solid C20H34Ge2N4 (SMILES CC[N]1[Ge][N](CC)c2cc3c(cc21)[N](CC(C)(C)C)[Ge][N]3CC(C)(C)C), molecular crystal, space group P21/c, 4 formula units per primitive cell by rev-vdW-DF2 → Ge-N bond length (avg.) 1.893 angstrom, closest intermolecular Ge···C contact 3.36 angstrom, closest intermolecular Ge···H contact 2.97 angstrom, shortest nonbonded Ge...Ge distance between molecules 4.23 angstrom